DFT results

crystal; symmetry; system; method; average volume per atom [Å³ per atom]
PbZn3Se2Te2; Cm; +2.4% biaxial strain in the (010) plane; DFT (PBEsol); 28.5
Ta3V7C6; P-62m; -; DFT (PBEsol); 10.2
Ga2CuAgSe4; I-4; ε_biax = -1% in the (001) plane; PET-MAD-S 1.6 (machine-learned potential); 23.2
HgCdTe2; Cm; Cm-ordered, unlike-pair fraction 56%; DFT (PBEsol); 34.3
ScNbMo2Fe2; Imm2; -1% uniaxial strain along [010]; SevenNet-l3i5 (machine-learned potential); 15.5
Mg3SeTe2; P-6m2; -; DFT (PBE); 25.1
MoW3S8; P-6m2; ε_biax = -1.5% in the (0001) plane; GFN1-xTB (tight binding); 16.7
Hf3Ni3Sb4; I-43d; -; DFT (PBE); 18.7